When monoclinic silver bismuth oxide AgBiO<sub>2</sub> (space group P2<sub>1</sub>/m, no. 11) is calculated with HSE06, the theoretical energy gap is 2.22 eV.

We ran r2SCAN+rVV10, with HSE06's ε∞ on Ca4MnSe5 (space group I-4) and found that its ε(0) is 6.3.

When orthorhombic lithium calcium arsenide LiCaAs (space group Pnma, no. 62) is calculated with HSE06, the theoretical direct band gap is 1.81 eV.

When kesterite-type Cu<sub>2</sub>MgSnSe<sub>4</sub> is calculated with r2SCAN+rVV10, the magnetic moment is 0.00 Bohr magnetons per atom.

We ran Boltzmann equation in the hybrid HSE06 on rhombohedral CdAl<sub>4</sub>As<sub>4</sub>Se (space group R3m, no. 160) and found that its ratio of κ<sub>L</sub> along the most conductive direction to that along the least conductive at 300 K (Boltzmann transport, HSE06) is 3.64, its min. principal κ<sub>L</sub> (300 K, BTE, HSE06) is 5.89 W m⁻¹ K⁻¹, its HSE06 average phonon linewidth-to-frequency ratio at 300 K is 0.6 % and its direction-averaged lattice thermal conductivity κ<sub>lat</sub> at 300 K from the HSE06 phonon BTE is 16.27 W m⁻¹ K⁻¹.

We ran Eliashberg theory (on r2SCAN's linear response, with PBEsol's spin-orbit correction) on trigonal Hf<sub>6</sub>CO<sub>2</sub> (space group P-31m, no. 162) and found that its r2SCAN electronic specific heat coefficient γ, including any spin-orbit correction is 28.88 mJ/(mol K²), its r2SCAN superconducting critical temperature from the anisotropic Eliashberg equations with any spin–orbit coupling (SOC) correction applied is 7.2 K, its electron-phonon coupling parameter λ<sub>el</sub>-ph is 0.80, its isotropic Eliashberg T<sub>c</sub> (r2SCAN, SOC-corrected where applicable) is 6.7 K, its relative spread of the superconducting gap over the Fermi surface (r2SCAN, with any SOC correction) is 31 % and its r2SCAN London penetration depth λ<sub>L</sub> in the clean limit, including any SOC correction is 100 nm.

When VSiO3 (space group C2/c) is calculated with r²SCAN, the crystal density is 4.05 g cm⁻³, the formation energy ΔE<sub>cp</sub> relative to the most competing phases is 35 meV per atom and the crystal binding energy relative to isolated atoms is 6.28 eV per atom.

We ran r2SCAN+rVV10 on the (001) surface of GaSnBi (space group I4mm) and found that its surface energy per unit area is 0.44 J/m^2.

When tetragonal titanium telluride Ti<sub>5</sub>Te<sub>4</sub> (space group I4/m, no. 87) is calculated with r2SCAN+rVV10, the E<sub>f</sub> is -0.80 eV per atom.

When rhombohedral scandium indium telluride ScInTe<sub>3</sub> (space group R3m, no. 160) is calculated with r2SCAN+rVV10, the crystal density is 5.83 g cm⁻³, the formation energy ΔE<sub>cp</sub> relative to the most competing phases is 71 meV per atom and the crystal binding energy relative to isolated atoms is 3.73 eV per atom.

When Rb3V5O14 (space group P31m) is calculated with r2SCAN+rVV10, the K<sub>0</sub> is 46 GPa.

When HP-Bi<sub>2</sub>O<sub>3</sub> (space group P31c, no. 159) is calculated with r²SCAN, the modulus of elasticity in shear is 33 GPa and the tensile modulus is 78 GPa. Experiment gives Bi2O3 (β (tetragonal)) a Young's modulus of 90 GPa (490 nm film on fused quartz, (021) oriented, nanoindentation).

We ran strained cells' stresses (r2SCAN) on HgBeSe2 (space group I-42d) (temperature: 600, bands: hse06, carriers: holes, doping: 19) and found that its P-wave modulus (AMSET input) is 103 GPa.

When AgCdInS3 (space group Cm) is calculated with HSE06, the N<sub>v</sub>*K* for holes (HSE06) is 6.4, the minimum effective mass of holes over all directions at the HSE06 level is 0.31 mₑ, the HSE06 minimum direct VB1–VB2 splitting near the VBM is 0.34 eV, the assured HSE06 complexity factor for holes is 4.9 and the assured hole density-of-states effective mass (HSE06) is 2.04 mₑ.

We ran r²SCAN on rhombohedral Cd<sub>4</sub>SeS<sub>3</sub> (space group R3m, no. 160) and found that its E<sub>f</sub> is -0.79 eV per atom.

When the hexagonal Ta<sub>5</sub>Si<sub>3</sub>N (21-32) surface (space group P6<sub>3</sub>/mcm, no. 193) is calculated with r²SCAN, the surface energy per unit area is 2.38 J/m^2.